Simulation summary

Compound & Space group & Theory & g(EF) [per eV per atom] \\
\hline
CaMg2Au2 & I4/mmm & DFT-r2SCAN & 0.41 \\
SrSc4Zn5 & P4/mmm & DFT-r2SCAN & 0.69 \\
La₄Ni₃Pt & Pmm2 & DFT-r2SCAN & 0.76 \\
Hf3ZrZnGa11 & P4mm & DFT-r2SCAN & 0.22 \\
TlTi5Se8 & C2/m & DFT-r2SCAN & 0.35 \\
AuFe₂Pt & Pmmm & DFT-r2SCAN & 0.49 \\
Cu₃Pt₄ & C2/m & DFT-r2SCAN & 0.63 \\
CuGa₃Mg₃ & C2/m & DFT-r2SCAN & 0.31 \\
LaS₂Y & R3̄m & DFT-r2SCAN & 0.48 \\
Y3Au2Zn2Si4 & Immm & DFT-r2SCAN & 0.38 \\
Sr2Rh4Ga3Sn & P-4m2 & DFT-r2SCAN & 0.50 \\
FeIr₉W₂ & P4/mmm & DFT-r2SCAN & 0.34 \\
AuBNb & Cmcm & DFT-r2SCAN & 0.32 \\
FeMn₅Rh₆ & Immm & DFT-r2SCAN & 0.50 \\
CrTi₂V₃ & R3̄m & DFT-r2SCAN & 1.52 \\
AgCa₂Sn & P4/mmm & DFT-r2SCAN & 0.39 \\
La2Ga5Al3 & Ibam & DFT-r2SCAN & 0.34 \\
Al₃Ho & R3̄m & DFT-r2SCAN & 0.27 \\
FeNi₅Ti₆ & P2/m & DFT-r2SCAN & 0.93 \\
Ag₂LaSr & Fm3̄m & DFT-r2SCAN & 0.80 \\
PtSnSrZn₂ & Imm2 & DFT-r2SCAN & 0.48 \\
AlLaPt₂ & Pnma & DFT-r2SCAN & 0.57 \\
AsSbTiZr & P3̄m1 & DFT-r2SCAN & 0.36 \\
Bi₄In₁₅Sb & P4/mmm & r2SCAN+rVV10 & 0.47 \\
FeIrTi₄ & P4/mmm & DFT-r2SCAN & 0.70 \\
B₃CaF₁₂ & P6₃/m & DFT-r2SCAN & 0.70 \\
MnNi₂Y & R3̄m & DFT-r2SCAN & 0.49 \\
Zr3Ir2Zn3 & P-62m & DFT-r2SCAN & 0.58 \\
As₃Ca₂Pd₂Pt₂ & I4̄m2 & DFT-r2SCAN & 0.36 \\
Fe₂Ge₂Ni & Pmma & DFT-r2SCAN & 0.69 \\
Hf₂InN & P6₃/mmc & DFT-r2SCAN & 0.36 \\
Ba₂BiInSb & P2₁/m & r2SCAN+rVV10 & 0.18 \\